## Y2MgSe4 [No. 227]
PET-OMAD-S (machine-learned potential) results
Hill-averaged shear modulus GH: 18.70 GPa
Young's modulus E in the Hill approximation: 50.19 GPa
elastic stiffness constant C11: 68.46 GPa
elastic stiffness constant C12: 45.22 GPa
elastic stiffness constant C44: 25.73 GPa
Poisson's ratio (Hill): 0.342

## GeSi3O8 [Pmmm]
SevenNet-0 (machine-learned potential) results
volume per atom: 8 Å3/atom

## β-LiAl [Fd-3m], (110) surface, 6.7 Å film
r2SCAN+D3(BJ) results
E_surf: 1.0 J/m2

## Co3Pd [No. 44], (100) surface, 7.7 Å film
GGA-PBEsol results
E_surf: 2.5 J/m2

## ordered Sn0.25Si0.75 [No. 156], (11-20) surface, 6.1 Å film, hydrogen-capped
HSE results
conduction band minimum below the vacuum level: 2.9 eV

## Pt5SbSi [P4/mmm]
DFT-LDA results
electronic density of states near the Fermi level (within about 0.4 eV): 0.421 states/eV per atom

## ordered SnSe1.25S0.75 [No. 8], 2D sheet, 2 layers
MACE-MPA-0+D3(BJ) (machine-learned potential) results
cleavage energy: 0.4 J/m2

## CuSnO2 [No. 99], 2D sheet, 1 layer
PBE+D3(BJ) results
mean nearest-neighbour (NN) spacing: 2.022 Å
out-of-plane distance between the outermost atoms: 1.563 Å
a-axis lattice constant: 3.821 Å

## ordered Sc0.5In0.25Al0.25N [No. 8], neutral antisite Al on the Sc sublattice (site 1 of 2), 32-atom cell, from the pure elements
GGA-PBE results
defect formation energy: 1.9 eV

## AgCoO2 (silver cobalt oxide) [No. 166]
PET-OMAD-S (machine-learned potential) results
volume per atom: 11 Å3/atom

## rutile tin dioxide [No. 136], (100) surface, 7.2 Å film
HSE results
theoretical VBM–CBM gap: 2.9 eV
lab value: bulk SnO2 (P42/mnm): band gap = 3.5 eV (approximate)

## NaPF6 (sodium hexafluorophosphate) [No. 148], neutral P monovacancy, 32-atom cell
DFT-LDA results
cell spin magnetic moment: 5 μ_B
max. atomic spin moment ms: 0.825 μ_B

## TiMoN [No. 109], (110) surface, 5.9 Å film
GGA-PBEsol results
E_surf: 3.0 J/m2

## ordered Cd0.5Zn0.5Se [No. 160], neutral Zn monovacancy, 28-atom cell
r²SCAN results
mean outward relaxation of the nearest neighbours around the defect: -0.030 Å
max. displacement of host atoms: 0.215 Å

## CaAu2Si2 [No. 69]
GGA-PBEsol results
a-axis lattice constant: 6.094 Å
b lattice parameter: 6.085 Å
lattice constant c: 9.990 Å
density: 8.790 g/cm³
mean nearest-neighbour (NN) spacing: 2.590 Å
average distance from Au to its 4 nearest neighbors: 2.537 Å

## Cd3Hg2ZnTe6 [No. 156], In dopant on a Hg site (site 2 of 2), 12.5% In
GGA-PBE results
a-axis lattice constant: 4.651 Å
lattice constant c: 22.81 Å
average distance from the impurity site to the 4 nearest atoms: 2.895 Å
atomic volume change ΔΩ/Ω0: 0.779 %

## gamma-gallium selenide, 2D sheet, 3 layers
DFT-LDA results
remark: doubtful
conduction band minimum below the vacuum level: 4.2 eV
lab value: GaSe (phase not stated): electron affinity = 3.35 eV

## CdZnSeTe [R3m]
WC results
remark: doubtful: it includes the strain energy of another functional's geometry
formation energy per atom: -0.5 eV/atom

## zinc-blende magnesium selenide, As dopant on a Se site, 1 in 16
GGA-PBEsol results
cell spin magnetic moment: 0.998 μ_B
max. atomic spin moment ms: 0.267 μ_B

## MoTeSe, 2D sheet
Stillinger-Weber (force field) results
remark: doubtful: the cell and its end members may not have kept one structure
enthalpy of mixing from the two-dimensional end members MoTe2 and MoSe2 of the same structure type: 22.74 meV per atom

## ScBiSb2Se6, 2D sheet
DFT-LDA results
theoretical maximum gap around the Fermi energy: 0.813 eV
theoretical ε(lowest unoccupied) − ε(highest occupied): 0.813 eV

## AgPt3Au2 [No. 5]
PET-OMat-S (machine-learned potential) results
Hill-averaged shear modulus GH: 36.74 GPa
Young's modulus E in the Hill approximation: 103.0 GPa
highest zone-center phonon frequency of the computed cell: 176.0 cm-1
energy relative to the composition-weighted average of Ag2Au and Pt2Au in their C2/c forms: -10.45 meV per atom
Poisson's ratio (Hill): 0.401
aggregate compressional wave velocity VP: 3.509 km/s

## InSn [No. 123], (110) surface, 7.0 Å film
DFT-LDA results
electronic density of states near the Fermi level (within about 0.2 eV): 0.457 states/eV per atom

## ordered Mg0.2Zn0.8Te [No. 8], neutral Zn monovacancy (site 3 of 4), 30-atom cell, from the pure elements
DFT-LDA results
remark: doubtful: it includes the strain energy of another functional's geometry
defect formation energy: 2.4 eV